First-principles data

| formula | symmetry | case | functional | result |
|---|---|---|---|---|
| Ti5Cr | No. 123 | - | LDA | density of states within about 0.2 eV of the Fermi level 1.814 states/eV per atom |
| Cu8Ga | No. 139 | - | vdW-DF-cx | density of states within about 0.2 eV of the Fermi level 0.296 states/eV per atom |
| Nd3SnN | No. 221 | - | PBEsol+U | density of states within about 0.2 eV of the Fermi level 0.636 states/eV per atom; spin polarisation near the Fermi level 32.42 %; largest spin moment on one atom 2.970 μB |
| YScAg2 | P4/mmm | on the lattice of YScCu2 | HSEsol | density of states within about 0.2 eV of the Fermi level 0.472 states/eV per atom; mean Fermi velocity 6.209 10⁵ m/s |
| Rh3Cd2Sb | P-3m1 | - | HSE06 | density of states within about 0.2 eV of the Fermi level 0.444 states/eV per atom |
| delta′-NbN | - | uniaxially strained by -0.8% along [0001] | LDA | density of states within about 0.2 eV of the Fermi level 0.205 states/eV per atom; mean Fermi velocity 5.008 10⁵ m/s; energy relative to the unstrained cell 1.326 meV/atom; uniaxial stress, positive in tension -4.834 GPa |
| Ir2Hg5 | No. 12 | lattice fixed to that of Ir2Ag5 | r2SCAN | density of states within about 0.2 eV of the Fermi level 0.547 states/eV per atom |
| MnSn | No. 198 | - | AM05 | density of states within about 0.2 eV of the Fermi level 0.927 states/eV per atom; spin polarisation near the Fermi level -51.93 %; largest spin moment on one atom 3.166 μB |